{"compound": "Ta₃Nb₂C₅", "space_group": "Immm, No. 71", "system": "under biaxial strain of +0.75% in the (010) plane", "method": "hybrid DFT (HSE06)", "average DOS within approximately ±0.2 eV of the Fermi level [states/eV per atom]": 0.285}
{"compound": "CoCu₅", "space_group": "P2/m, No. 10", "method": "DFT-PBEsol", "average DOS within approximately ±0.2 eV of the Fermi level [states/eV per atom]": 0.560, "spin polarization near the Fermi level [%]": -41.43, "G_VRH [GPa]": 69.13, "Young's modulus (Voigt–Reuss–Hill average) [GPa]": 183.7, "largest atomic spin magnetic moment [μ_B]": 1.346, "Hill-averaged Poisson ratio": 0.329}
{"compound": "Cu3In2", "space_group": "P-3m1", "method": "BEEF-vdW", "average DOS within approximately ±0.2 eV of the Fermi level [states/eV per atom]": 0.243}
{"compound": "LaGa₂", "space_group": "P6/mmm, No. 191", "system": "-1% uniaxial strain parallel to [11̄00]", "method": "DFT (LDA)", "average DOS within approximately ±0.2 eV of the Fermi level [states/eV per atom]": 0.612, "mean carrier speed at the Fermi energy [10⁵ m/s]": 4.239, "strain energy per atom [meV atom⁻¹]": 1.125, "longitudinal stress in uniaxial tension (+) or compression (−) [GPa]": -1.531}
{"compound": "NiHg3", "space_group": "Pm-3m", "method": "DFT-PBEsol", "average DOS within approximately ±0.2 eV of the Fermi level [states/eV per atom]": 0.506, "mean carrier speed at the Fermi energy [10⁵ m/s]": 6.971, "G_VRH [GPa]": 13.95, "Young's modulus (Voigt–Reuss–Hill average) [GPa]": 39.97, "C11 [GPa]": 115.3, "C12 [GPa]": 91.67}
{"compound": "MnFe2Al", "space_group": "F-43m", "method": "hybrid DFT (HSE06)", "remark": "not the ground state", "average DOS within approximately ±0.2 eV of the Fermi level [states/eV per atom]": 0.333, "spin polarization near the Fermi level [%]": -23.91, "largest atomic spin magnetic moment [μ_B]": 3.696}
{"compound": "Pd₂NiSi₄", "space_group": "C2/m, No. 12", "system": "+0.8% uniaxial strain parallel to [100]", "method": "DFT (LDA)", "average DOS within approximately ±0.2 eV of the Fermi level [states/eV per atom]": 0.340}
{"compound": "2H-niobium disulfide", "method": "r2SCAN+rVV10", "average DOS within approximately ±0.2 eV of the Fermi level [states/eV per atom]": 0.884}
{"compound": "TiRuRhTl", "space_group": "F4̄3m, No. 216", "method": "LDA (VWN)", "average DOS within approximately ±0.2 eV of the Fermi level [states/eV per atom]": 0.200, "mean carrier speed at the Fermi energy [10⁵ m/s]": 3.370}
{"compound": "Cu₃Fe₂Co", "space_group": "Pm, No. 6", "system": "at 6 GPa", "method": "DFT-PBEsol", "average DOS within approximately ±0.2 eV of the Fermi level [states/eV per atom]": 0.880, "spin polarization near the Fermi level [%]": -51.31, "largest atomic spin magnetic moment [μ_B]": 2.329}
{"compound": "Nb2Co3Cu", "space_group": "R-3m", "method": "DFT (r2SCAN)", "average DOS within approximately ±0.2 eV of the Fermi level [states/eV per atom]": 1.235, "G_VRH [GPa]": 109.5, "Young's modulus (Voigt–Reuss–Hill average) [GPa]": 284.6, "C11 [GPa]": 406.4, "C12 [GPa]": 149.7, "C13 [GPa]": 155.2}
{"compound": "MnFe", "space_group": "P6̄m2, No. 187", "system": "P6̄m2 ordered phase, 56% dissimilar pairs", "method": "rev-vdW-DF2", "average DOS within approximately ±0.2 eV of the Fermi level [states/eV per atom]": 1.265}